a bilayer of BiTeBr (Br-Bi-Te from the bottom) on BiTeBr (Te-Bi-Br from the bottom) in AbC BcA stacking (stacking order: bottom → top, anions: uppercase) was studied in HSE06 on r2SCAN+rVV10 geometries (remark: not checked against measurements), where its vacuum-aligned VBM (upper-side vacuum as zero, at 0.20 of the Γ-to-K path) equals -6.107 eV, its VBM weight on layer 1 from the bottom equals 50 %, its VBM weight on layer 2 from the bottom equals 50 %, its conduction band edge at Γ with respect to the vacuum level above the slab equals -3.977 eV, its fraction of the CBM probability density in layer 1 from the bottom equals 50 % and its fraction of the CBM probability density in layer 2 from the bottom equals 50 %.
Within DD-PBE0 on HSE06 geometries, O on N's site next to Zn on Al's site in wurtzite AlN (P63mc) (charge +1, spin 1/2, about Cs symmetry) is found to have a total spin population on the Al atoms of 0.00 electrons, a total spin population on the N atoms of 0.95 electrons, a total spin population on the O atoms of 0.00 electrons and a total spin population on the Zn atoms of 0.05 electrons.